Calculated properties

When ordered Sc0.75In0.125Ga0.125N (Immm) is calculated with DFT-LDA, the formation energy is -1.7 eV per atom.
When an ultrathin sheet of InSbTe3 (R3m) (1-layer) is calculated with optB88-vdW (remark: doubtful), the ionization energy is 5.0 eV.
We ran DFT-LDA on Hg substituting for Zn in Cu2ZnSnS4 (I-4) (1 in 4) (remark: doubtful: it includes the strain energy of another functional's geometry) and found that its substitution energy is 1.1 eV.
When a Ba substitutional on Cs in perovskite CsCdF3 (1 of 8 replaced) is calculated with PBE+D3(BJ) (remark: doubtful: it includes the strain energy of another functional's geometry), the substitution energy is -1.4 eV.
When the (11-20) surface of Al2NP (P3m1) (5.2 Å film) is calculated with revPBE, the electron affinity is 3.8 eV.
We ran MS2 on a (110) film of Al2Cu (about 12 Å thick) and found that its calculated band gap is 0.0 eV.
We ran DFT (PBEsol) on an ultrathin sheet of ordered AlTe0.5Se0.5 and found that its electron affinity is 3.8 eV.
We ran SCAN on a neutral Al-on-Sc antisite in ScAl3O6 (P-3m1) (40-atom supercell, referenced to the pure elements) (remark: doubtful: it includes the strain energy of another functional's geometry) and found that its formation energy is 1.5 eV.
We ran rVV10 on ordered Sn0.5Ge0.5Sb2Te4 (Cm) and found that its lattice constant a is 28.24 Å, its lattice constant b is 4.391 Å, its lattice constant c is 7.613 Å, its density is 6.003 g/cm³, its mean distance to the nearest neighbour is 3.037 Å and its β of the conventional cell is 95.18 °.
We ran DFT (PBEsol) on the bcc Mo(111) surface (7.2 Å thick film) and found that its work function is 4.2 eV. Measurements on it find a work function of 4.37 eV (single crystal, (111) face, recommended from several methods).
We ran PET-OMat-S (machine-learned potential) on the Ga2AlB2P5(11-20) surface (R3m) (3.6 Å thick film) and found that its surface energy is 0.4 J/m².
When a neutral Ta monovacancy (site 2 of 2) in ordered TaW0.5Mo0.5S4 (Pmm2) (24-atom supercell, referenced to the pure elements) is calculated with MACE-MPA-0 (machine-learned potential) (remark: doubtful: it includes the strain energy of another functional's geometry), the formation energy is 5.9 eV.
When the BiSbSe3(100) surface (Pnma) (5.8 Å thick film) is calculated with DFT (r2SCAN) (remark: doubtful: it includes the strain energy of another functional's geometry), the surface energy is 0.1 J/m².
When the orthorhombic NiSi(001) surface (Pnma) (5.5 Å thick film) is calculated with DFT (PBEsol), the mean distance to the nearest neighbour is 2.224 Å, the distance between the film's outermost nuclei is 3.843 Å and the shortest distance between two atoms is 2.197 Å.
We ran DFT (PBEsol) on GaAlNAs (P3m1) and found that its lattice constant a is 3.562 Å, its lattice constant c is 5.994 Å, its density is 4.679 g/cm³, its mean distance to the nearest neighbour is 2.059 Å and its mean distance from Al to its nearest neighbour is 1.881 Å.
We ran HSE06@PBE on the NaLi2H3(10-10) surface (P-3m1) (13.1 Å thick film) and found that its calculated smallest direct gap is 4.039 eV.